When NiPd3Cu8Si4 in Immm is calculated with PET-OMat-S (machine-learned potential), the volume is 12.5 Å³ per atom. When neutral Vac(Te) (next to 4 Cd) in Cd2Hg3Se2Te3 in Cm (30-atom cell, chemical potentials of the pure elements) is calculated with LDA (remark: doubtful: it includes the strain energy of another functional's geometry), the formation energy is 3.05 eV. We ran r²SCAN on P(Te) in ZrInTe in P4/nmm (substituted fraction x = 1/8) and found that its lattice constant a is 4.003 Å, its lattice constant c is 9.008 Å and its change in volume per atom is -1.131 %. We ran PET-OMat-S (machine-learned potential) on neutral Vac(As) in Nb5B2As in Fmmm (32-atom cell, chemical potentials of the pure elements) and found that its formation energy is 4.35 eV. When Zr2NiGe2(001) surface in C2/m (8.5 Å thick film) is calculated with r²SCAN+rVV10, the density of states within about 0.2 eV of the Fermi level is 0.932 states/eV per atom. When Ba2LiAg3In4 in P-4m2 is calculated with r²SCAN, the density of states within about 0.4 eV of the Fermi level is 0.635 states/eV per atom. When Pd2Te3(10-11) surface in R-3c (8.6 Å thick film) is calculated with HISS (remark: doubtful: it includes the strain energy of another functional's geometry), the surface energy is 0.48 J/m². We ran MVS on a sheet of ZnS2C2O6F6 in R-3 (2 layers) and found that its electron affinity is 1.19 eV. We ran PBEsol on MnFe3PdNi5 in Pmm2 and found that its volume is 11.3 Å³ per atom. When the (111) surface of PuRh3 in Pm-3m (4.5 Å film) is calculated with r²SCAN, the work function is 3.94 eV. When IrRh2NiAl4 in R-3m is calculated with PBEsol, the volume is 12.9 Å³ per atom. We ran LDA on Te(P) in TiPt5P in P4/mmm (substituted fraction x = 1/4) (remark: doubtful: it includes the strain energy of another functional's geometry) and found that its substitution energy is 2.73 eV. When neutral Vac(Se) (site 1 of 4) in a sheet of Zr3TaSe8 (36 atoms/cell) is calculated with PBEsol, the density of states within about 0.4 eV of the Fermi level is 0.326 states/eV per atom. When neutral Vac(Si) in rutile-type SiO2 (supercell size: 24 atoms, chemical potential limit: O-rich) is calculated with r²SCAN+D3(BJ) (remark: doubtful: it includes the strain energy of another functional's geometry), the formation energy is 6.30 eV. When FeRh2Co in I-4m2 is calculated with PBEsol, the calculated band gap is 0.00 eV. When neutral Ge(Ni) in Hf2TiNi4Ge4 in Immm (33 atoms/cell) is calculated with HSEsol, the density of states within about 0.4 eV of the Fermi level is 0.316 states/eV per atom. We ran HSEsol on the (110) surface of TaRuAu in I4mm (4.7 Å film) (remark: doubtful) and found that its work function is 4.91 eV. We ran r²SCAN+D3(BJ)-ATM on neutral Vac(Al) (site 2 of 2) in In4GaAl2As7 in R3m (42 atoms/cell) and found that its calculated gap between filled and empty levels is 0.000 eV. We ran PET-OMat-S (machine-learned potential) on Ti3RhIr8 in P2/m and found that its elastic Debye temperature is 421.5 K. We ran HISS on MnNiF6 in R-3 and found that its largest spin moment on one atom is 2.745 μB. We ran r²SCAN+rVV10 on the (110) surface of Zr4RuRh in P4/mmm (4.6 Å film) and found that its surface energy is 1.98 J/m². We ran PBEsol+D3(BJ) on Ca2Ag3AuGe2S4Se4 in P2 and found that its hole mass (harmonic mean over directions) is 0.541 m_e. When K3CrH6(110) surface in Fm-3m (5.9 Å thick film) is calculated with MACE-MPA-0 (machine-learned potential), the surface energy is 0.35 J/m². When Cd substituting for In (site 1 of 2) in In2Al4N5As in P3m1 (1 in 6) is calculated with HSE06, the calculated gap between filled and empty levels is 0.000 eV. We ran LDA on the (001) surface of Ni2SeTe2 in P-1 (14.9 Å film) and found that its work function is 4.80 eV. When the (11-20) surface of AgSb3 in R-3m (12.6 Å film) is calculated with LDA, the work function is 4.59 eV. When Te(Se) (4-fold site) in Bi2Se3O10 in C2/c (substituted fraction x = 1/6) is calculated with PBE0, the calculated widest gap near the Fermi level is 4.871 eV and the calculated gap between filled and empty levels is 4.871 eV. We ran HSE06 on CaAg2GeSi(100) surface in I4mm (8.5 Å thick film) and found that its work function is 3.89 eV. We ran r²SCAN+SOC on La2CoGe2 in C2/m and found that its density of states within about 0.4 eV of the Fermi level is 0.747 states/eV per atom. When Pd(Sc) in thortveitite (Sc2Si2O7) (25% Pd-doped) is calculated with HSE06, the lattice constant a is 6.528 Å, the lattice constant b is 8.468 Å, the lattice constant c is 4.693 Å, the mean distance from the doped site to its 6 nearest neighbours is 2.126 Å and the change in volume per atom is -0.239 %. When Sb(Te) in WMoSe3Te in P-3m1 (substituted fraction x = 1/8) is calculated with rVV10, the substitution energy is 1.02 eV. When Cl(Se) (site 2 of 2) in Y8GaP3Se4 in R-3m (substituted fraction x = 1/8) is calculated with HSE06, the substitution energy is 1.03 eV.